1. Ti2Sn3S4Se6 [P3m1]: SG4 (remark: doubtful: it includes the strain energy of another functional's geometry) energy of formation -0.7 eV per atom